Calculated properties

formula & space group & case & method & remark & result & experiment \\
\hline
trigonal indium gallium aluminum nitride InGa3Al2N6 & P3m1 & - & PET-OMAD-S (machine-learned potential) & - & lowest q = 0 optical phonon frequency ν_opt (minus sign if imaginary) 62.85 cm^-1 & - \\
tetragonal Na-Au compound Na2Au & I4/mcm & - & DFT-PBE & - & lowest q = 0 optical phonon frequency ν_opt (minus sign if imaginary) 64.58 cm^-1 & - \\
HfNbGe2O8 & P-4m2 & - & MACE-MPA-0 (machine-learned potential) & - & lowest q = 0 optical phonon frequency ν_opt (minus sign if imaginary) -93.15 cm^-1 & - \\
tetragonal Co-Pt-Pd compound Co3Pt2Pd & P4/mmm & - & SevenNet-l3i5 (machine-learned potential) & - & lowest q = 0 optical phonon frequency ν_opt (minus sign if imaginary) 59.88 cm^-1 & - \\
trigonal ordered Mg0.5Zn0.5Te & P3m1 & +1.6% biaxial strain in the (0001) plane & DFT-PBEsol & - & lowest q = 0 optical phonon frequency ν_opt (minus sign if imaginary) 33.62 cm^-1 & - \\
orthorhombic ordered Zr0.5Ti0.5O2 & Pmma & -1.5% biaxial strain in the (001) plane & DFT-r2SCAN & - & lowest q = 0 optical phonon frequency ν_opt (minus sign if imaginary) -111.2 cm^-1; average high-frequency dielectric constant 4.984; n∞ (orientational average) 2.232 & Zr0.5Ti0.5O2 (Pbcn): refractive index 2.2 (film, at 500 nm) \\
rock salt TiN & - & -1.5% uniaxial strain along [001] & DFT-PBE & - & lowest q = 0 optical phonon frequency ν_opt (minus sign if imaginary) 496.5 cm^-1 & - \\
soda niter (NaNO3) & - & at 6 GPa & PET-OMat-S (machine-learned potential) & - & lowest q = 0 optical phonon frequency ν_opt (minus sign if imaginary) 48.99 cm^-1 & - \\
Sb2Te3 & - & freestanding sheet, -3% biaxial strain in its plane & DFT-PBEsol & - & lowest q = 0 optical phonon frequency ν_opt (minus sign if imaginary) 48.63 cm^-1 & - \\
HfZr & P-6m2 & - & DFT-PBE & - & lowest q = 0 optical phonon frequency ν_opt (minus sign if imaginary) 77.30 cm^-1 & - \\
rhombohedral Sn2GePb & R3m & - & PET-MAD-S 1.6 (machine-learned potential) & - & lowest q = 0 optical phonon frequency ν_opt (minus sign if imaginary) 29.98 cm^-1 & - \\
tetragonal lead tin titanium oxide Pb2SnTiO6 & P4mm & - & DFT-PBEsol & - & lowest q = 0 optical phonon frequency ν_opt (minus sign if imaginary) -90.67 cm^-1; average high-frequency dielectric constant 6.766; n∞ (orientational average) 2.601; Δn (ne − no) -0.073 & - \\
tetragonal zirconium titanium niobium nitride ZrTiNbN3 & I4mm & - & PET-OMat-S (machine-learned potential) & - & lowest q = 0 optical phonon frequency ν_opt (minus sign if imaginary) 131.8 cm^-1 & - \\
rhombohedral bismuth thallium selenide BiTlSe2 & R-3m & - & DFT-PBEsol & - & lowest q = 0 optical phonon frequency ν_opt (minus sign if imaginary) 45.51 cm^-1 & - \\
Cu2CdTiS4 & I-42m & -2.25% biaxial strain in the (110) plane & DFT-r2SCAN & - & lowest q = 0 optical phonon frequency ν_opt (minus sign if imaginary) 57.31 cm^-1 & - \\
monoclinic ordered Mg0.5Zn0.5Cl2 & C2/m & +0.8% biaxial strain in the (100) plane & MACE-MPA-0+D3(BJ) (machine-learned potential) & - & lowest q = 0 optical phonon frequency ν_opt (minus sign if imaginary) 88.66 cm^-1 & - \\
monoclinic ordered Ga0.2Al0.8P & Cm & - & PET-OMAD-S+D3(BJ) (machine-learned potential) & - & lowest q = 0 optical phonon frequency ν_opt (minus sign if imaginary) 90.89 cm^-1 & - \\
trigonal In6PAs5 & P3m1 & +1.2% biaxial strain in the (0001) plane & PET-OMAD-S (machine-learned potential) & - & lowest q = 0 optical phonon frequency ν_opt (minus sign if imaginary) 28.49 cm^-1 & - \\
β-NiZn & Pm-3m & -3.6% uniaxial strain along [001], other dimensions held & MACE-MPA-0 (machine-learned potential) & - & lowest q = 0 optical phonon frequency ν_opt (minus sign if imaginary) 229.7 cm^-1 & - \\
GeSe & - & freestanding sheet, +0.75% biaxial strain in its plane & PET-OMat-S (machine-learned potential) & - & lowest q = 0 optical phonon frequency ν_opt (minus sign if imaginary) 68.49 cm^-1 & - \\
tetragonal Mg-Pb compound MgPb & P4/mmm & +1.2% biaxial strain in the (001) plane & SevenNet-0 (machine-learned potential) & doubtful: it relaxed to a cell whose proportions differ from the given one's by over 8% & lowest q = 0 optical phonon frequency ν_opt (minus sign if imaginary) 108.1 cm^-1 & - \\
tetragonal ordered HfSi1.5Ge2.5 & I-4m2 & - & PET-MAD-S 1.6 (machine-learned potential) & - & lowest q = 0 optical phonon frequency ν_opt (minus sign if imaginary) -28.84 cm^-1 & - \\
tetragonal GaPO4 & I-4 & - & SevenNet-0 (machine-learned potential) & - & lowest q = 0 optical phonon frequency ν_opt (minus sign if imaginary) 123.2 cm^-1 & - \\
orthorhombic tin oxide SnO2 & Fddd & - & DFT-PBEsol & - & lowest q = 0 optical phonon frequency ν_opt (minus sign if imaginary) -108.3 cm^-1; average high-frequency dielectric constant 3.024; n∞ (orientational average) 1.739 & SnO2 (P42/mnm): electronic permittivity 4.1 (approximate value); SnO2 (tetragonal, P42/mnm): refractive index 1.997 (293 K) \\